Formula & Symmetry & Method & MgHgZn2S4–MgHgCd2S4 mixing energy (R3m endmembers as reference) [meV atom⁻¹] \\
\hline
MgHgZnCdS4 & No. 6 & DFT-HSE06 & -0.949 \\